We ran DFT (r2SCAN) on a-Ti₀.₆Si₀.₄ (remark: a learned potential made the glass; this method failed its lab check) and found that its κe + κph at 300 K is 4.26 W/(m K), its electronic part of the thermal conductivity (κel) at 300 K is 3.45 W/(m K) and its lattice thermal conductivity at 300 K is 0.81 W/(m K).
When a-N₁₉Ti₅₅Y₁₂Zr₁₄ is calculated with DFT (r2SCAN) (remark: a learned potential made the glass; some cells are partly ordered; this method failed its lab check), the κe + κph at 300 K is 3.67 W/(m K), the electronic part of the thermal conductivity (κel) at 300 K is 3.13 W/(m K) and the lattice thermal conductivity at 300 K is 0.54 W/(m K).
We ran DFT (r2SCAN) on Al₁₂Ti₅₆Zr₃₂ metallic glass (remark: a learned potential made the glass; some cells are partly ordered; this method failed its lab check) and found that its κe + κph at 300 K is 4.81 W/(m K), its electronic part of the thermal conductivity (κel) at 300 K is 4.15 W/(m K) and its lattice thermal conductivity at 300 K is 0.67 W/(m K).